Calculated properties

Compound, System, Theory, Remark, Calculated mean energy of the majority-spin impurity band in the gap (above the valence band edge) [eV], Calculated bottom of the majority-spin impurity band in the gap (above the valence band edge) [eV], Calculated top of the majority-spin impurity band in the gap (above the valence band edge) [eV], Filling of the majority-spin impurity band in the gap [%], Share on Cd of the majority-spin impurity band in the gap [%], Share on Cd's neighbors of the majority-spin impurity band in the gap [%]
"cadmium-doped cubic BN (space group F-43m), 1.56% B-site substitution, 1.3×10²¹ cm⁻³", "periodically repeated neutral dopants, lattice constants fixed at the undoped r2SCAN values, no SOC", r²SCAN, not checked against measurements; the valence band edge is ill-defined, 0.41, 0.31, 0.52, 100, 18, 40